First-principles data

Crystal	Symmetry	Case	Method	Remark	Result
lutetium scandium tantalum oxide (LuScTa2O8)	P2, monoclinic	-	SevenNet-0 (machine-learned potential)	without LO-TO splitting	maximum zone-center phonon frequency (no LO-TO splitting) 785 cm⁻¹
Y2ScInN4	P2/m	-0.5% biaxial strain in the (010) plane	DFT (PBEsol)	-	lowest zone-center optical phonon frequency (negative if imaginary) 107.3 cm⁻¹
cerium yttrium scandium oxide (Ce2YScO6)	P3m1, trigonal	at 2 GPa	DFT (PBEsol)	-	unit cell dimension a 3.669 angstrom; cell parameter along the c axis 11.42 angstrom; mass per unit volume 6.362 g cm⁻³; average nearest-neighbor distance ⟨dNN⟩ 2.224 angstrom; minimum distance from O to its nearest neighbors 2.016 angstrom; distance from oxygen to the furthest atom in its first coordination sphere 3.015 angstrom
ScTaO4 (scandium orthotantalate)	Cmc2_1, orthorhombic	at 10 GPa	DFT (PBEsol)	-	hole eff. mass (directional harmonic avg.) 2.256 mₑ